With LAK ΔSCF on r2SCAN geometries, we obtain for a Ga atom (neighbours O at 1.82, 1.84, 1.85 and 1.86 Å; nearest metal Ga at 2.80 Å; 2.42 Å from the defect) at interstitial H (charge +1; as a hydroxyl; nearest metals Ga at 2.4 Å, Zn at 2.6 Å, Ga at 2.7 Å, Zn at 2.9 Å and Ga at 3.1 Å) in amorphous Ga-Zn-O with Ga:Zn = 1:1 (remark: not checked against measurements; a learned potential made the glass; without the cell's charged background, about 0.2 eV higher per unit of positive charge) a Ga 2p XPS binding energy shift vs. the mean over Ga atoms in the defect-free film of 0.08 eV.
Calculations on an O atom (bonded to 1 In, 1 Ga and 1 Zn; 3.87 Å from the defect) at interstitial H (charge -1; as a hydroxyl; nearest metals Zn at 2.5 Å, Zn at 2.6 Å, In at 2.8 Å, Ga at 2.9 Å and Zn at 3.1 Å) in amorphous InGaZnO4 with a low mass density of 5.24 g cm⁻³ with r2SCAN (remark: not checked against measurements; a learned potential made the glass; the structure isn't a minimum in HSE06; metals trap two of the electrons, and in HSE06 such forms are almost never as stable as charge +1; without the cell's charged background, about 0.2 eV higher per unit of positive charge; with the core hole its sign may differ) yield an O 1s BE shift (initial state only) vs. mean O BE of the defect-free film of -0.25 eV and an initial-state ΔBE(O 1s) vs. the same atom without the defect of 0.31 eV.